Within PBEsol on HSE06 geometries, the H$_\text{i}$–Mg$_\text{Al}$ center in wurtzite aluminum nitride (charge -1, spin 1/2, about Cs symmetry, nucleus: Al with 4 N at 1.87 to 1.90 Å, 4.0 Å from the atom with the most spin) (remark: this charge is never the stable one) is found to have a quadrupole coupling eQVzz/h of ²⁷Al of 1.90 MHz and a net spin on the atom (in its Voronoi cell) of 0.011 electrons.
The Zr$_\text{Al}$–N$_\text{O}$ center in α-alumina (charge +1, spin 1/2, about C1 symmetry, nucleus: Al with 5 O at 1.81 to 2.03 Å and 1 N at 1.93 Å, 1.93 Å from the atom with the most spin) was studied in hybrid DFT (HSE06) (remark: the sign means little, as η is near 1), where its quadrupole coupling eQVzz/h of ²⁷Al equals 4.27 MHz and its field-gradient asymmetry η equals 0.91.